Calculated properties

- Cl6 Cs1 Sc1 Tl2 in R3, neutral vacancy on the Cl sublattice (site 2 of 2), 30-atom cell: HISS net spin magnetization integrated over the cell 1 μ_B
- ZrSiO4 in I41/amd, Be substituting for Si, 25% Be: WC net spin magnetization integrated over the cell 2 μ_B, largest on-site spin moment 0.228 μ_B
- monoclinic SrNb2O6, substitutional Se impurity at the O site (site 5 of 6), 1 in 24: HSE06 substitution energy E_sub 4.79 eV
- KMg3CdP3 in Pmm2: PET-MAD-S 1.6+D3(BJ) (machine-learned potential) mean atomic volume 23.2 A^3/atom
- C1 Hf3 N6 Ti4 in R3m: r²SCAN electronic density of states near the Fermi level (within about 0.4 eV) 0.348 states/eV per atom
- Cu4 La3 Ru2 in C2/m: HSE06 theoretical E_gap 0.00 eV
- TiV3 in P4/nmm, (100) surface, 8.9 Å film: LDA electronic density of states near the Fermi level (within about 0.2 eV) 1.312 states/eV per atom
- Fe3 Ge1 Zr2 in P63/mmc: PBEsol+DMFT largest paramagnetic-state d-shell local moment at long times 1.160 μ_B, instantaneous d-shell moment (maximum over sites) 2.081 μ_B
- Cl4 Cs2 F2 Mn1 in I4/mmm, neutral interstitial H atom, 36-atom cell, from the pure elements: PBEsol formation energy 2.08 eV
- 8H-SiC in P63mc, substitutional Mn impurity at the Si site (site 2 of 4), 3.12% Mn: MN15-L net spin magnetization integrated over the cell 3 μ_B, largest on-site spin moment 3.549 μ_B
- ordered Sc2In0.5Al0.5(11-20) surface in P-6m2, 7.4 Å film: r²SCAN average nearest-neighbor distance 2.939 angstrom, separation of the film's two opposite outermost atomic planes 5.239 angstrom, shortest interatomic contact 2.783 angstrom
- Rh3 W1 in P63/mmc, substitutional In impurity at the Rh site, 1 in 18: PBEsol substitution energy E_sub 1.25 eV
- F8 La1 Pd2 in C2/m: HSE06 (remark: doubtful: a missing or small moment may come from starting with too little spin, or none) electronic density of states near the Fermi level (within about 0.4 eV) 0.203 states/eV per atom
- Co1 Fe4(0 1 0) surface in Fmmm, 7.9 Å film: optB88-vdW (remark: doubtful: it includes the strain energy of another functional's geometry) surface energy γ 2.79 J/m²
- Nb1 Pd6 Pt2(0 0 1) surface in C2/m, 11.8 Å film: PET-OMAD-S (machine-learned potential) surface energy γ 1.70 J/m²
- Ir3 Si2(11-20) surface in P-3m1, 7.9 Å film: PBEsol surface energy γ 2.46 J/m²